DFT results

- tetragonal NiPt2Zn in P4/mmm: GGA-PBEsol bulk modulus 223 GPa